DFT results

Task: estimate the r²SCAN result for a Ga atom (neighbours O at 1.79, 1.83 and 1.89 Å; H at 1.66 Å; nearest metal Zn at 3.05 Å; 1.66 Å from the defect) at an O vacancy holding one H (charge 0; as H on metal; the missing O was bonded to 3 Ga; nearest metals Ga at 1.7 Å, Ga at 2.0 Å, Ga at 2.0 Å, Zn at 3.5 Å and Ga at 3.5 Å) in amorphous Ga-Zn oxide (Ga:Zn = 2:1) (remark: a learned potential made the glass; this form is never the stable one in HSE06).
Answer: net s spin on the atom (in its PAW sphere) 0.028 electrons, net p spin on the atom (in its PAW sphere) 0.049 electrons and net d spin on the atom (in its PAW sphere) 0.011 electrons

Task: estimate the LAK on r²SCAN geometries result for a Zn atom (neighbours O at 1.96, 1.99, 2.04 and 2.18 Å; nearest metal Ga at 2.85 Å; 5.02 Å from the defect) at an O vacancy (charge +1; the missing O was bonded to 1 In and 2 Ga; nearest metals In at 1.4 Å, Ga at 2.0 Å, Ga at 2.4 Å, In at 3.3 Å and Zn at 3.5 Å) in amorphous In-Ga-Zn oxide (In:Ga:Zn = 2:3:1) (remark: a learned potential made the glass; this form is never the stable one in HSE06).
Answer: net s spin on the atom (in its PAW sphere) 0.001 electrons, net p spin on the atom (in its PAW sphere) 0.001 electrons and net d spin on the atom (in its PAW sphere) 0.001 electrons

Task: estimate the r²SCAN result for an O atom (neighbours Zn at 1.91 Å (which has 3 O), In at 2.06 Å (4 O), In at 2.29 Å (6 O); 1.98 Å from the defect) with the most spin in its sphere at an O vacancy with one H 3.8 Å away (charge 0; as H on metal; the missing O was bonded to 1 In and 2 Zn; the metals nearest to the vacant site are Zn at 1.8 Å, In at 1.9 Å, Zn at 2.1 Å, Zn at 2.5 Å and Zn at 3.2 Å) in amorphous InGaZnO4 of low density (5.24 g/cm³) (remark: a learned potential made the glass; this form is never the stable one in HSE06).
Answer: net s spin on the atom (in its PAW sphere) 0.008 electrons and net p spin on the atom (in its PAW sphere) 0.125 electrons

Task: estimate the LAK on r²SCAN geometries result for an In atom (neighbours O at 2.04, 2.05, 2.08 and 2.13 Å; nearest metal Ga at 3.12 Å; 5.6 Å from the defect) at an O vacancy (charge +1; the missing O was bonded to 1 In and 2 Ga; nearest metals Ga at 2.0 Å, In at 2.0 Å, Ga at 2.5 Å, Ga at 3.0 Å and Ga at 3.4 Å) in indium gallium oxide (amorphous, 1 In per 2 Ga) (remark: a learned potential made the glass; this form is never the stable one in HSE06).
Answer: net s spin on the atom (in its PAW sphere) 0.002 electrons, net p spin on the atom (in its PAW sphere) 0.001 electrons and net d spin on the atom (in its PAW sphere) 0.001 electrons